Simulation summary

Q: What does hybrid DFT (HSE06) give for substitutional Ag on the Mg site (Ag_Mg) in intermetallic Ca4MgAu (F-43m, #216) (1 out of 4)?
A: The energy of substitution is -0.17 eV.

Q: What does DFT-LDA give for substitutional Al on the Zn site (Al_Zn) in magnesium zinc oxide (Mg2ZnO3) (P4_2/mmc, #131) (1 out of 8) (remark: doubtful: it includes the strain energy of another functional's geometry)?
A: The energy of substitution is -2.91 eV.

Q: What does AM05 give for substitutional I on the Te site (I_Te) (next to 1 Hg, 1 Mg and 2 Zn) in magnesium mercury zinc telluride (Mg2HgZnTe4) (Pm, #6) (1 out of 16)?
A: The energy of substitution is 0.71 eV.

Q: What does DFT (r2SCAN) give for substitutional Ru on the Cd site (Ru_Cd) in cadmium arsenide (CdAs2) (I4_122, #98) (1 out of 8)?
A: The energy of substitution is 2.16 eV.

Task: estimate the rVV10 result for substitutional Sb on the Mo site (Sb_Mo) in TaMoS3Te (P2/m, #10) (1 out of 4).
Answer: energy of substitution 3.46 eV

Q: What does hybrid DFT (HSE06) give for substitutional Sn on the Cu site (Sn_Cu) in chalcopyrite CuAlSe2 (1 out of 10) (remark: doubtful)?
A: The energy of substitution is 3.41 eV.

Q: What does DFT (r2SCAN) give for substitutional Al on the Sn site (Al_Sn) in cadmium hafnium tin oxide (Cd2HfSnO6) (R3, #146) (1 out of 4)?
A: The energy of substitution is -0.97 eV.

Task: estimate the hybrid DFT (HSE06) result for Y substituting for Nb (7-fold site) in Nb5Te4 (I4/m) (1 in 15) (remark: doubtful: the cells may differ in a second way, such as a distortion that only some of them made, so their differences needn't come from the stated change).
Answer: energy of substitution -1.39 eV

Task: estimate the MACE-MPA-0 (machine-learned potential) result for substitutional Cr on the Fe site (Cr_Fe) (next to 8 Fe) in D03 Fe3Al (1 out of 24).
Answer: energy of substitution 0.14 eV

Q: What does DFT (r2SCAN) give for substitutional Au on the Si site (Au_Si) in barium silicide (BaSi2) (P6/mmm, #191) (1 out of 24) (remark: doubtful: the cells may differ in a second way, such as a distortion that only some of them made, so their differences needn't come from the stated change)?
A: The energy of substitution is -1.70 eV.

Task: estimate the hybrid DFT (HSE06) result for substitutional Y on the Bi site (Y_Bi) in Bi2Si3O9 (P6_3/m, #176) (1 out of 4).
Answer: energy of substitution -6.07 eV

Task: estimate the DFT (r2SCAN) result for Pd substituting for Ni in PtNiCu3 (C2) (1 in 7).
Answer: energy of substitution -0.42 eV

Task: estimate the r²SCAN+rVV10 result for Cd substituting for Zn in Rh4ZnGe2 (P4/mmm) (1 in 4) (remark: doubtful: it includes the strain energy of another functional's geometry).
Answer: energy of substitution 1.51 eV

Q: What does rMS-RPBEl give for Sb substituting for Ge (site 6 of 8) in SnGe2 (Cm) (1 in 24) (remark: doubtful: it includes the strain energy of another functional's geometry)?
A: The energy of substitution is 0.47 eV.

Q: What does BEEF-vdW give for substitutional In on the Sn site (In_Sn) (site 1 of 2) in intermetallic TiPt12Sn3 (P4/mmm, #123) (1 out of 6) (remark: doubtful: it includes the strain energy of another functional's geometry)?
A: The energy of substitution is -0.15 eV.

Task: estimate the hybrid DFT (HSE06) result for substitutional P on the O site (P_O) in B1 BaO (1 out of 16) (remark: doubtful: it includes the strain energy of another functional's geometry).
Answer: energy of substitution 5.87 eV

Task: estimate the hybrid DFT (HSE06) result for Sn substituting for Al in A15 Mo3Al (Pm-3n) (1 in 8) (remark: doubtful: it includes the strain energy of another functional's geometry).
Answer: energy of substitution 1.24 eV

Q: What does hybrid DFT (HSE06) give for substitutional Cl on the S site (Cl_S) (4-fold site) in scandium sulfide (Sc3S4) (P-1, #2) (1 out of 16)?
A: The energy of substitution is 0.54 eV.

Task: estimate the DFT (r2SCAN) result for substitutional P on the O site (P_O) (4-fold site) in barium niobium oxide (BaNb4O6) (Cmmm, #65) (1 out of 18).
Answer: energy of substitution 6.48 eV

Task: estimate the hybrid DFT (HSE06) result for Rh substituting for Co (site 1 of 2) in Sc4FeCo3 (I4/mmm) (1 in 12).
Answer: energy of substitution -2.00 eV

Task: estimate the DFT (PBEsol) result for substitutional Au on the Pd site (Au_Pd) in B2 ScPd (1 out of 16).
Answer: energy of substitution 0.16 eV

Q: What does DFT-LDA give for Al substituting for In in Ti2InN (R-3m) (1 in 7) (remark: doubtful: it includes the strain energy of another functional's geometry)?
A: The energy of substitution is -0.12 eV.

Task: estimate the DFT (PBEsol) result for substitutional Pb on the Al site (Pb_Al) in aluminum vanadium oxide (AlVO4) (F-43m, #216) (1 out of 8).
Answer: energy of substitution 6.12 eV

Task: estimate the PET-OMAD-S (machine-learned potential) result for a substitutional Pb impurity (Pb_Pt) in Pt (Fm-3m, #225) (1 out of 27).
Answer: energy of substitution 0.10 eV

Q: What does PET-OMat-S (machine-learned potential) give for substitutional Hf on the La site (Hf_La) in barium lanthanum zinc sulfide (BaLa2ZnS5) (I4/mcm, #140) (1 out of 8)?
A: The energy of substitution is 2.88 eV.

Q: What does SOGGA give for substitutional Ge on the As site (Ge_As) (next to 3 Al and 1 In) in indium aluminum arsenide (In4Al3As7) (Imm2, #44) (1 out of 14)?
A: The energy of substitution is 1.45 eV.

Task: estimate the DFT (PBEsol) result for substitutional Zr on the Mo site (Zr_Mo) in layered hexagonal MgMoN2 (1 out of 8).
Answer: energy of substitution -0.08 eV

Task: estimate the DFT (PBEsol) result for Te substituting for Br in Cs2AgBiBr6 (I4/mmm) (1 in 18).
Answer: energy of substitution 2.43 eV

Task: estimate the hybrid DFT (HSE06) result for Si substituting for N (site 2 of 2) in orthorhombic MgGeN2 (Pna21) (1 in 16) (remark: doubtful).
Answer: energy of substitution 5.16 eV

Task: estimate the r²SCAN+SOC result for substitutional Ge on the In site (Ge_In) in intermetallic Y6RuIn2 (P31m, #157) (1 out of 6) (remark: doubtful: it includes the strain energy of another functional's geometry).
Answer: energy of substitution -0.97 eV

Task: estimate the PET-OMat-S (machine-learned potential) result for substitutional Mo on the Al site (Mo_Al) in rock-salt AlN (1 out of 27).
Answer: energy of substitution 4.06 eV

Task: estimate the DFT (r2SCAN) result for substitutional Zn on the In site (Zn_In) in CuInSiTe4 (I-4, #82) (1 out of 5).
Answer: energy of substitution 0.45 eV